Computed values

1. Ba4ZrSe6 (space group R-3c, No. 167): r2SCAN+rVV10 hole effective mass m_h* in the (001) plane 2.1 mₑ, hole effective mass along c 2.0 mₑ
2. Li3TcH7 (space group P1, No. 1): r2SCAN meta-GGA hole effective mass at 18° from the b axis 4.7 mₑ, m* of holes at 19° from the normal to (001) 6.9 mₑ, hole effective mass at 10° from the normal to the bc plane 16 mₑ
3. Na2YPuO6 (space group R3, No. 146): r2SCAN meta-GGA hole effective mass m_h* in the (001) plane 4.3 mₑ, hole effective mass along c 3.8 mₑ
4. AgMnHF6 (space group P1, No. 1): r2SCAN+U effective hole mass 20° away from the [1−11] direction 0.60 mₑ, effective hole mass 12° away from the [10−1] direction 3.7 mₑ, effective hole mass 17° away from the [111] direction 10 mₑ
5. La2BiH2I (space group P-3m1, No. 164): r2SCAN meta-GGA hole effective mass m_h* in the (001) plane 2.8 mₑ, hole effective mass along c 18 mₑ
6. CaZnO2 (space group Pnma, No. 62): r2SCAN meta-GGA m*_h,a 0.67 mₑ, hole effective mass along c 3.0 mₑ, hole eff. mass (b direction) 18 mₑ
7. InSbS (space group C2/m, No. 12): r2SCAN+rVV10 hole effective mass at 2° from the normal to the bc plane 0.27 mₑ, m_h* (2° from c) 1.8 mₑ, hole eff. mass (b direction) 2.8 mₑ
8. K2LiPaTe4 (space group P2/m, No. 10): r2SCAN+rVV10 hole effective mass at 9° from the normal to the bc plane 1.3 mₑ, hole eff. mass (b direction) 3.1 mₑ, m_h* (9° from c) 3.8 mₑ
9. C3H6N10O (space group P21/c, No. 14): r2SCAN+rVV10 hole eff. mass (b direction) 4.6 mₑ, m*_h,a 8.7 mₑ
10. C10H8BiCl3N2 (space group P-1, No. 2): r2SCAN+rVV10 hole effective mass at 13° from the b axis 5.4 mₑ, effective hole mass 17° away from the [11−1] direction 8.5 mₑ, effective hole mass 26° away from the [1−11] direction 12 mₑ
11. MgAl6O10 (space group Cm, No. 8): r2SCAN meta-GGA m*_h,a 5.0 mₑ, hole eff. mass (b direction) 5.7 mₑ
12. RbBiPo2 (space group R-3m): r2SCAN+rVV10 hole effective mass m_h* in the (001) plane 0.83 mₑ, hole effective mass along c 7.1 mₑ
13. La2GeO2S3 (space group Pnma): r2SCAN meta-GGA m*_h,a 0.91 mₑ, hole effective mass along c 1.2 mₑ, hole eff. mass (b direction) 1.6 mₑ
14. Rb2Zn(CO3)2 (space group C2/m, No. 12): r2SCAN meta-GGA hole eff. mass (b direction) 0.79 mₑ, m*_h,a 8.7 mₑ
15. Li3Ti3VO8 (space group C2/m, No. 12): r2SCAN+U effective hole mass along a direction 6° from the a axis 2.1 mₑ, hole eff. mass (b direction) 4.6 mₑ, m* of holes at 6° from the normal to (001) 7.1 mₑ
16. C6H6N4O8 (space group P-1): r2SCAN+rVV10 effective hole mass 3° away from the [110] direction 2.2 mₑ, effective hole mass 15° away from the [1−11] direction 27 mₑ, effective hole mass 18° away from the [10−1] direction 46 mₑ
17. TcBr2 (space group C2/m, No. 12): r2SCAN+rVV10 hole eff. mass (b direction) 1.4 mₑ, m_h* (3° from c) 36 mₑ
18. C13H15FO2 (space group P-1, No. 2): r2SCAN+rVV10 hole eff. mass (b direction) 9.7 mₑ
19. AuRu(SO4)2 (space group P-1, No. 2): r2SCAN meta-GGA effective hole mass along a direction 3° from the a axis 3.8 mₑ, hole mass 9° off the (010) normal 14 mₑ
20. NaSr2Cd2Sb3 (space group Pnma): r2SCAN+rVV10 hole eff. mass (b direction) 0.15 mₑ, m*_h,a 0.84 mₑ, hole effective mass along c 1.4 mₑ
21. C18H24N2O4 (space group P-1, No. 2): r2SCAN+rVV10 effective hole mass 4° away from the [110] direction 8.5 mₑ, effective hole mass 18° away from the [01−1] direction 13 mₑ
22. SrSb2S4 (space group P21/c, No. 14): r2SCAN+rVV10 effective hole mass along a direction 4° from the a axis 1.1 mₑ, hole eff. mass (b direction) 2.1 mₑ, m* of holes at 4° from the normal to (001) 11 mₑ
23. C8H7F3O (space group P212121, No. 19): r2SCAN+rVV10 m*_h,a 1.1 mₑ
24. NiTa2F12 (space group P-1): r2SCAN+U+rVV10 effective hole mass 4° away from the [1−10] direction 7.5 mₑ, hole effective mass along [110] 32 mₑ